Simulation summary

Compound  Symmetry  System  Functional  Energy of formation [eV]
Sr3Zn4Sb4  C2/m  neutral Zn vacancy, 33-atom cell, from the pure elements  DFT-PBEsol  -0.53
HfTiVN3  P3m1  neutral Ti vacancy, 24-atom cell, from the pure elements  PET-MAD-S 1.6 (machine-learned potential)  2.91